DFT results

When V_O–Se complex near the a-Al2O3/a-InGaZnO4 interface (depth in a-Al2O3 = 0.6 Å, relative to interface 1) is calculated with hybrid DFT (HSE06) (remark: one site in one model; a lower structure may be missing; the passivant doesn't stay bonded at the defect; includes a wider rearrangement of the stack; its depth differs with its charge; not checked against measurements), the passivation reaction energy (negative if exothermic) exchanging atoms with trigonal Se (Fermi level at mid-gap of amorphous InGaZnO4) is 1.71 eV and the energy change on passivating with H2Se and liberating H2 (negative if exothermic), EF at mid-gap of amorphous InGaZnO4 is 1.70 eV. We ran DFT (r2SCAN) on O vacancy with added Se near the amorphous SiO2/amorphous InGaZnO4 interface (model 2) (depth in a-InGaZnO4 = 0.5 Å, relative to interface 1) (remark: one site in one model; includes a wider rearrangement of the stack; a lower structure may be missing; not checked against measurements) and found that its passivation reaction energy (negative if exothermic) exchanging atoms with trigonal Se (Fermi level at mid-gap of amorphous InGaZnO4) is 0.19 eV and its energy change on passivating with H2Se and liberating H2 (negative if exothermic), EF at mid-gap of amorphous InGaZnO4 is 0.03 eV.